LAK on r2SCAN geometries gives a Ga atom (bonded to 5 O; 2.56 Å from the defect) at interstitial H (charge +1; as a hydroxyl; nearest metals Ga at 2.4 Å, Zn at 2.5 Å, Zn at 2.5 Å, Ga at 2.6 Å and Ga at 2.8 Å) in amorphous gallium zinc oxide with an atomic Ga:Zn ratio of 5:1 (remark: such values missed their lab check; a learned potential made the glass) a ⁷¹Ga NMR quadrupolar coupling parameter C_Q of -7.5 MHz.